First-principles data

crystal & space group & system & method & remark & result \\
\hline
BaBAsO5 & P3121 & neutral B vacancy, B-rich & DFT (r2SCAN) & - & defect formation energy without geometry optimisation 11.74 eV; change in net magnetisation 1 Bohr magnetons \\
Zr2Pd2GaBi & I-42d & (101) surface, ending in ZrBi over Pd and ZrGa, from the bulk band edges & hybrid DFT (HSE06) & - & VBM depth below vacuum 4.23 eV \\
tetragonal Te4 V1(1 1 0) surface & P4/mcc & Te-terminated, with Te and V beneath, from the bulk band edges & hybrid DFT (HSE06) & - & VBM depth below vacuum 4.57 eV \\
trigonal Ba3 O2 S1(10-11) surface & P-3m1 & terminated by a half layer of Ba, with O, Ba and S beneath, from the bulk band edges & hybrid DFT (HSE06) & - & VBM depth below vacuum 3.86 eV \\
monoclinic Bi4 Mn1 S7(0 1 0) surface & C2/m & Bi4 Mn1 S7-terminated, with Bi4 Mn1 S7 beneath & DFT (r2SCAN) & - & displacement of surface manganese atoms away from the middle of the slab -0.59 Å \\
rhombohedral Ba4 Ir3 O12 Ta1(10-14) surface & R-3m & terminated by a half layer of Ba2O2, with Ir beneath & DFT (r2SCAN) & - & E_surf 1.49 J/m² \\
monoclinic Gd11 O24 Y5(1 1 0) surface & C2 & GdO3-terminated, with 2 Gd and YO3 beneath and, on the other side, GdO2-terminated, with Y2O2, GdO2, GdO3, 2 Gd and GdO3 beneath & DFT (r2SCAN) & - & average surface formation energy 1.26 J/m²; energy of filled surface states above the top of the valence band 0.30 eV; E_CBM − ESS (lowest unoccupied surface state) 0.57 eV; tensile surface stress averaged over both faces and all in-plane directions 0.3 N/m \\
monoclinic O4 Ta1 Zr1(1 1 -1) surface & P21/c & O-terminated, with ZrTaO2 beneath & DFT (r2SCAN) & - & WF 3.58 eV \\
triclinic ordered Ga1.75Al0.25O3 & P-1 & point defect N_O, 2i site at (0.29, 0.06, 0.28) & hybrid DFT (HSE06) & - & (1+/0) level relative to the valence band maximum 1.10 eV; (1+/0) level's depth below the conduction band minimum 3.28 eV; (0/1-) level relative to the valence band maximum 1.73 eV; (0/1-) level's depth below the conduction band minimum 2.65 eV \\
trigonal Bi2 O6 Sr1 & P-31m & interchange of one Bi atom and one Sr atom, charge: 0 & DFT (r2SCAN) & - & energy cost of swapping two nearby atoms 4.96 eV \\
Ca3SiO & Imma & Si on O's site & r2SCAN with HSE06 band edges & further charges may be stable & (1+/1-) level relative to the valence band maximum 0.18 eV; (1+/1-) level's depth below the conduction band minimum 0.41 eV; (1-/2-) level relative to the valence band maximum 0.55 eV; (1-/2-) level's depth below the conduction band minimum 0.04 eV \\
monoclinic Cu1 Se2 Y1 & C2/m & point defect F_Se, 4i site, fractional coordinates 0.38, 0, 0.71, growth regime where this defect forms most readily & r2SCAN with HSE06 band edges & - & formation energy with the Fermi level at midgap 1.66 eV \\
monoclinic InGaZnO4 (IGZO) & P2/m & nearest-neighbor Hf_In–V_Ga pair, ordered mixed crystal & hybrid DFT (HSE06) & Hf_In–v_Ga can rearrange into a lower defect; shallow levels aren't counted & most negative stable charge state -2 e \\
triclinic C9H10N4S2 & P-1 & electron self-trapping & r2SCAN+rVV10 & - & E_trap 0.57 eV; level position below the CBM 2.89 eV; structural distortion energy ΔE_dist 2.32 eV \\
orthorhombic Rh1 Tb1 Zn1 & Pnma & dilute Cu impurity & DFT (r2SCAN) & it replaces Rh; with a chemical potential of -1.45 eV for the replaced atom & solution energy referenced to the solute's elemental chemical potential -0.19 eV \\
orthorhombic Cs1 Tl1(0 1 1) surface & Fddd & Cs-terminated, with Cs and Cs beneath & DFT (r2SCAN) & - & E_CBM − ESS (lowest unoccupied surface state) 0.11 eV; direction-averaged surface stress (tensile positive) 0.3 N/m \\
tetragonal GeS2 (germanium disulfide) & I-42d & point defect S_Ge & hybrid DFT (HSE06) & - & (1-/2-) level relative to the valence band maximum 2.35 eV; (1-/2-) level's depth below the conduction band minimum 1.35 eV \\
zinc-blende indium phosphide & F-43m & nearest-neighbor P_In–Sn_In pair & hybrid DFT (HSE06) & - & (3+/2+) level relative to the valence band maximum 0.54 eV; (3+/2+) level's depth below the conduction band minimum 0.81 eV; (2+/1+) level relative to the valence band maximum 0.67 eV; (2+/1+) level's depth below the conduction band minimum 0.68 eV \\
Cu2ZnSnS4 & Pmn21 & - & DFT (r2SCAN) & - & Cu–S nearest-neighbor distance 2.29 Å; Zn–S nearest-neighbor distance 2.34 Å; Sn–S nearest-neighbor distance 2.43 Å \\
trigonal O6 Sb1 Sc1 Ti1 & P-31c & point defect Cr_Sc, Δμ at the growth limit of lowest defect ΔHf & r2SCAN with HSE06 band edges & - & E_f(q = +3, EF = E_VBM) -2.76 eV; E_f(q = +2, EF = E_VBM) -1.71 eV; E_f(q = +1, EF = E_VBM) -0.62 eV; E_f(q = 0, EF = E_VBM) 0.86 eV; E_f(q = -1, EF = E_VBM) 4.75 eV \\
rutile tin dioxide & - & nearest-neighbor V_O–V_O pair & hybrid DFT (HSE06) & v_O–v_O(+4) may not be converged & total magnetization for charge state q = +4 0 Bohr magnetons \\
cadmium germanium phosphide chalcopyrite & - & point defect V_Cd & r2SCAN with HSE06 band edges & - & (2+/1+) level relative to the valence band maximum 0.29 eV; (2+/1+) level's depth below the conduction band minimum 1.38 eV \\
Pd2OCl2 & I41/amd & (112) surface, ending in Cl over half a plane of Pd and PdO, from the bulk band edges & hybrid DFT (HSE06) & - & electron affinity 4.00 eV \\
monoclinic Ir1 O4 Y1(0 0 1) surface & P21/c & O-terminated, with Y beneath, from the bulk band edges & DFT (r2SCAN) & - & electron affinity 4.63 eV \\